First-principles data

Q: What does HSE06 on r2SCAN+rVV10 geometries give for Gd-doped wurtzite AlN with Gd on 8.33% of cation sites (ε = +1% (biaxial), (0001) film, Al₄₄Gd₄N₄₈ SQS supercell, collective wurtzite-to-wurtzite inversion via the layered-hexagonal geometry) (remark: 4f levels left out)?
A: The calculated band gap (at the transition state) is 3.59 eV.

Task: estimate the r2SCAN meta-GGA result for the Σ11 (332)[1-10] symmetric tilt grain boundary in rock-salt ZrN (remark: a lower structure may exist).
Answer: shortest nitrogen-nitrogen distance 2.62 Å, minimum N-Zr distance 2.13 Å and shortest zirconium-zirconium distance 2.96 Å

Task: estimate the RPBE//rev-vdW-DF2 result for the bond scission of adsorbed AlHF that gives AlF* and H* on ruthenium (0001) (remark: this method puts whole depositions too far uphill).
Answer: ΔE_r (each adsorbed species calculated separately) -0.05 eV

Q: What does HSE06 on r2SCAN geometries give for an O atom (bonded to 3 In and 1 Ga; 3.25 Å from the defect) at an O vacancy holding one H (charge -1; as H on metal; the missing O was bonded to 1 In, 2 Ga and 1 Zn; nearest metals Zn at 1.8 Å, Ga at 2.2 Å, Ga at 2.4 Å, In at 2.5 Å and Ga at 2.9 Å) in amorphous InGaZnO4 (remark: such values missed their lab check; a learned potential made the glass; it may ionize in a larger cell; metals trap two of the electrons, and in HSE06 such forms are almost never as stable as charge +1; includes a lasting rearrangement of the glass)?
A: The ¹⁷O quadrupolar coupling constant C_Q is 3.78 MHz.

Q: What does r2SCAN meta-GGA give for the Ga_Si–Cᵢ complex in diamond cubic Si [Fd3̄m] (net magnetization 1 μB (q = 0), 0 μB (q = -1), metastable geometry for q = -1) (remark: this method missed its lab check)?
A: The (-1/0) charge transition level above the VBM is 0.77 eV and the (-1/0) charge transition level below the CBM is 0.01 eV.

Task: estimate the r2SCAN meta-GGA result for the point defect Pᵢ in rutile MgF₂.
Answer: Bader charge of the P atom in charge state +5 4.05 e, Bader charge of the P atom in charge state +3 2.43 e, Bader charge of the P atom in charge state +2 1.56 e, Bader charge of the P atom in charge state +1 0.72 e, Bader charge of the P atom in charge state 0 0.04 e and Bader charge of the P atom in charge state -1 -0.71 e

Q: What does transition-state theory on ωB97M-V//r2SCAN+rVV10 give for the reaction O-H* + Ru(tmm)(CO)3 → O-Ru(CO)3(tmm·H)* (Ru(tmm)(CO)3 = tricarbonyl(trimethylenemethane)ruthenium) at a full inhibitor layer of trimethoxy(phenyl)silane (bound by SiPh(OMe)3 + H* → SiC8H11O2* + CH4O; 2.1 per nm²), less one molecule per cell, on amorphous SiO₂ surface bearing 4.1 OH groups per nm² (at a gas pressure of 10 Pa, in a 1.45 nm² simulation cell) (remark: not checked against measurements; from a constrained structure, not a true saddle; one patch of a glass that a learned potential made; the product can fall back, so it assumes a further step that takes 1 s; the reference layer relaxed to a lower form; the slab has a lower form; with estimated vibrations)?
A: The lg(r_net / s⁻¹) per site, competing pathways excluded, T = 150 °C is -12.2, the lg(r_net / s⁻¹) per site, competing pathways excluded, T = 250 °C is -10.2 and the lg(r_net / s⁻¹) per site, competing pathways excluded, T = 350 °C is -9.2.

Q: What does ωB97X-D3(BJ) give for gaseous ZrO (name: zirconium monoxide) (remark: a ground state's spin is unsure)?
A: The ZPE is 0.063 eV and the harmonic wave number ν̃_harm is 1022 1/cm.

Q: What does r2SCAN ΔSCF on r2SCAN+rVV10 geometries give for a C atom (bonded to 3 H and O) of intact adsorbed SiMe3(OMe) on bare, unpassivated NiSi(010) (space group No. 62, Pnma setting, b shortest) (coverage = 0.89/nm2) (remark: not checked against measurements; the thin slab distorts; the surface is metastable, as it has a lower form)?
A: The core-level C 1s binding-energy shift (relative to C bonded to 3 H and O in gaseous SiMe3(OMe), after adding the adsorbate-free surface's work function) is -0.53 eV, the initial-state part of the C 1s shift (relative to C bonded to 3 H and O in gaseous SiMe3(OMe), after adding the adsorbate-free surface's work function) is 1.98 eV and the final-state (screening) part of the C 1s shift (relative to C bonded to 3 H and O in gaseous SiMe3(OMe), after adding the adsorbate-free surface's work function) is -2.51 eV.

Q: What does DFT (PBEsol) give for the [11̄0] symmetric tilt grain boundary Σ11(332) in fcc-Ir (remark: not checked against measurements)?
A: The W_sep is 4.35 J m-2.

Task: estimate the r2SCAN+rVV10//rev-vdW-DF2 result for dissociation of adsorbed CH₂N into HCN* and H* on Si-terminated NiSi₂(111) (remark: the same calculation in rev-vdW-DF2 missed its lab check; the barrier may be too low, as DFT didn't follow the whole path).
Answer: energy barrier for the surface reaction from the adsorbed initial state 1.30 eV

Q: What does ωB97M-V/C-PCM//B3LYP-D4 give for the aqueous cleavage of the Si-O bond of SiF2-O in the ring SiF2O(SiH2O)2 (a cluster model of strained SiO2) by HF with H3O⁺ (3 additional explicit water molecules, 1 M preassociated etchant, associative pathway) (remark: this method missed its lab check; in ωB97M-V/SMD it lies below a neighboring minimum, so is no barrier from that side)?
A: The G(TS2) − G(separated reactants) for H transfer at 25 °C is 48.9 kJ mol⁻¹ and the G_rel of the 3rd TS (Si-O bond-breaking step, T = 25 °C, zero at isolated reactants) is 38.3 kJ mol⁻¹.

Q: What does r2SCAN+rVV10 give for tetragonal (P42/nmc) HfO₂ co-doped with 6.25 at.% Gd and 6.25 at.% Nb (cation basis) (no applied stress, one SQS realization with cell contents Hf₂₈Gd₂Nb₂O₆₄) (remark: not checked against measurements; the tetragonal cell is distorted, and is tetragonal only on average)?
A: The orientationally averaged ε_∞ is 4.81.

Task: estimate the ωB97M(2)//PBE0-D3(BJ) result for the gas-phase reaction Ta(O)Et3 → Ta(O)Et2 + Et.
Answer: ΔH_diss(298 K) of the bond 312.8 kJ mol⁻¹

Task: estimate the rev-vdW-DF2 result for B2 on Si-terminated RhSi(011) (MnP prototype, axes b < a < c).
Answer: d_min(B–Rh), adsorbate B to surface Rh 2.03 Å, d_min(B–Si), adsorbate B to surface Si 2.13 Å and B–B bond distance in the adsorbate 1.64 Å

Task: estimate the r2SCAN with half a core hole result for an O atom (neighbours In at 2.04 Å (which has 5 O), In at 2.24 Å (5 O), In at 2.26 Å (6 O), In at 2.29 Å (7 O); 2.7 Å from the defect) at an O vacancy (charge 0; the missing O was bonded to 4 In; nearest metals In at 1.6 Å, In at 1.8 Å, In at 2.4 Å, In at 2.5 Å and In at 3.7 Å) in In₂O₃ with an amorphous structure (broadening of 1 eV, energy axis shifted so the ZnO peak matches experiment) (remark: not checked against measurements; a learned potential made the glass).
Answer: O K-edge XANES peak height (absolute cross section, peak 1 of 4) 1.16 Mb, absolute height of the 2nd of 4 peaks in the oxygen K-edge absorption spectrum 0.79 Mb, σ_abs at the 3rd of 4 O K-edge peaks 0.78 Mb and cross section at the 4th of 4 maxima in the O K-edge XANES 0.47 Mb

Q: What does PBE0-D3(BJ)//ωB97X-D3(BJ) give for the gas-phase dissociative electron attachment e⁻ + ZnHPh → ZnPh⁻ + H (remark: not checked against measurements)?
A: The E_th (thermochemical, 0 K) is 2.12 eV.

Q: What does LC-ωPBE-D3(BJ)/SMD//B3LYP-D4 give for the aqueous reaction Si(OH)3(SiH2CH3) + H2O → SiH3(CH3) + Si(OH)4 (undissociated molecules at 1 mol/L in pure water, no explicit solvent) (remark: checked against only a few measurements)?
A: The Gibbs free energy of reaction at 25 °C is -118.9 kJ mol⁻¹.

Task: estimate the r2SCAN+rVV10 result for initially bare Ge(100), with buckled dimers (p(2×2)), after adsorbing 1.6 Cl per nm² (1.28 nm² cell) (remark: this method missed its lab check on level shifts).
Answer: valence-band maximum (VBM) of the upper half-slab on the absolute vacuum scale -5.51 eV and vacuum-referenced CBM projected on the upper half of the slab -5.01 eV

Task: estimate the RPBE//rev-vdW-DF2 result for the reaction SiBr3Cl* → SiBr2Cl* + Br* on Si-terminated ZrSi2(021) (axes c < a < b).
Answer: apparent activation energy relative to the gas-phase reactant 0.70 eV

Q: What does optB88-vdW//rev-vdW-DF2 give for Si(ads) on Rh(211) (remark: the same calculation in rev-vdW-DF2 missed its lab check)?
A: The formation energy (reference species: SiH₄(g), H₂(g)) is -2.29 eV.

Task: estimate the LAK on r2SCAN geometries result for Ta-substituted InGaZnO₄ (R3m, 25% of the In sublattice, 3.1×10²¹ cm⁻³) (crystalline, separate Ga and Zn layers, periodic dopants (q = 0), undoped r2SCAN cell, w/o SOC) (remark: not checked against measurements).
Answer: mean energy of the lowest majority-spin Ta d level in the conduction band (above the valence band edge) 3.33 eV, bottom of the lowest majority-spin Ta d level in the conduction band (above the valence band edge) 2.47 eV, top of the lowest majority-spin Ta d level in the conduction band (above the valence band edge) 4.16 eV, lowest majority-spin Ta d-level occupancy in the CB 71 % and share on Ta of the lowest majority-spin Ta d level in the conduction band 64 %

Q: What does harmonic transition-state theory on RPBE//rev-vdW-DF2 give for SiH₃OC(CH₃)(CHC(CH₃)(O))(ads) → SiH₂OC(CH₃)(CHC(CH₃)(O))(ads) + H(ads) on Co(0001) (remark: a lower, chelated state may have been missed; the path may rise further; it probably has a faster way to split; only an estimate, as no saddle converged; further bonds break past the saddle; the reactant is unbound in this method, so this means little)?
A: The log10 of the forward rate constant in s⁻¹ at 200 °C is 10.1, the log10 of the forward rate constant in s⁻¹ at 300 °C is 10.4 and the log10 of the forward rate constant in s⁻¹ at 400 °C is 10.6.

Task: estimate the transition-state theory on r2SCAN+rVV10 (no better than guessing on published processes) result for the initial uptake of (diisopropylamino)silane after the inhibitor aniline (100 Pa; a layer with a one-molecule gap in each cell wherever it stays) on clean Cu(111) surface versus an a-SiO₂ surface with 4.1 OH groups per nm² (precursor pressure at the surface 10 Pa) (remark: this method missed its lab check on sticking probabilities; first steps on ideal surfaces, not a film's selectivity; one patch of a glass that a learned potential made; the reference surface relaxed to a lower form; the slab has a lower form; this approach missed its lab check on selectivity; uptake on Cu(111) is rough).
Answer: base-10 logarithm of the uptake rate on Cu(111) relative to SiO₂ at 150 °C -21.4, base-10 logarithm of the uptake rate on Cu(111) relative to SiO₂ at 250 °C -18.0 and base-10 logarithm of the uptake rate on Cu(111) relative to SiO₂ at 350 °C 1.2